We ran PBE on HfGe$_{3}$O$_{8}$ (Immm, No. 71) (same cell size and shape as HfTi$_{3}$O$_{8}$) and found that its mean NN distance is 1.951 Å and its mean Ge-site bond distance (CN = 6) is 1.978 Å. When B3 silver(I) bromide (+1.5% biaxial strain in (001), no Poisson relaxation) is calculated with PBE, the mean NN distance is 2.759 Å, the smallest first-neighbour distance of bromine is 2.759 Å and the first-shell Br bond distance (max.) is 2.759 Å. We ran PBE on a two-dimensional (2D) nanosheet of SnMoTe$_{4}$ and found that its mean NN distance is 2.790 Å, its z$_{max}$ − z$_{min}$ of the atomic positions is 3.683 Å, its unit-cell edge length a is 3.661 Å, its b is 7.198 Å and its mean Te-site bond distance (CN = 3) is 2.909 Å. When Cs$_{2}$CdSnBr$_{5}$Cl (Amm2, No. 38) (same cell size and shape as Cs$_{2}$PbSnBr$_{5}$Cl) is calculated with PBEsol, the mean NN distance is 3.036 Å and the mean Cd-site bond distance (CN = 6) is 2.832 Å. When K3Ta2NbO9 (P4/mmm) (+6.75% shear strain between [100] and [001]) is calculated with PBEsol, the mean NN distance is 2.138 Å, the smallest first-neighbour distance of tantalum is 1.992 Å and the first-shell Ta bond distance (max.) is 1.996 Å. We ran r2SCAN on Mg$_{3}$FeSi$_{2}$O$_{8}$ (Pmc2$_{1}$, No. 26) (uniaxial strain ∥ [010]: +2.25%, transverse dimensions constant) and found that its mean NN distance is 1.762 Å, its smallest first-neighbour distance of magnesium is 2.063 Å and its first-shell Mg bond distance (max.) is 2.227 Å. We ran r2SCAN on β′-AgZn (Pm$\bar{3}$m, No. 221) (uniaxial strain ∥ [111]: +2%, transverse dimensions constant) and found that its mean NN distance is 2.727 Å, its smallest first-neighbour distance of silver is 2.727 Å and its first-shell Ag bond distance (max.) is 2.775 Å. When indium(II) sulfide (Pnnm, No. 58) (+1.5% [100]/[001] shear strain) is calculated with r2SCAN, the mean NN distance is 2.525 Å, the smallest first-neighbour distance of indium is 2.525 Å and the first-shell In bond distance (max.) is 2.800 Å. We ran PBE on Pt$_{3}$Pd$_{5}$Ge$_{8}$ (Pm, No. 6) (+1% biaxial strain in (100), no Poisson relaxation) and found that its mean NN distance is 2.522 Å, its smallest first-neighbour distance of palladium is 2.518 Å and its first-shell Pd bond distance (max.) is 3.069 Å. We ran r2SCAN on perovskite barium zirconium trisulfide (+3% biaxial strain in (100), no Poisson relaxation) and found that its mean NN distance is 2.690 Å, its smallest first-neighbour distance of barium is 3.240 Å and its first-shell Ba bond distance (max.) is 3.417 Å. We ran PBEsol on Zr2GeO6 (Immm) (on the lattice of Zr2NbO6) and found that its mean NN distance is 2.136 Å and its mean Ge-site bond distance (CN = 8) is 2.126 Å. We ran PBE on rock-salt lead sulphide (+2.25% biaxial strain in (001), no Poisson relaxation) and found that its mean NN distance is 3.000 Å, its smallest first-neighbour distance of sulfur is 3.000 Å and its first-shell S bond distance (max.) is 3.067 Å.